First-principles data

At the r2SCAN meta-GGA level, a self-trapped hole polaron in matlockite-type SrClF shows a stabilisation energy of the self-trapped state of 1.19 eV, an E_t − E_v of 2.98 eV, a distortion energy E_dist of 1.79 eV and a barrier height for site-to-site hopping of 0.33 eV.

According to r²SCAN with HSE06 band edges, N(O) in Ba2CaC6O6N6 (#148) has a number of unpaired electrons per defect of charge +1 of 2, a number of unpaired electrons per defect of charge 0 of 1 and a number of unpaired electrons per defect of charge -1 of 0.00.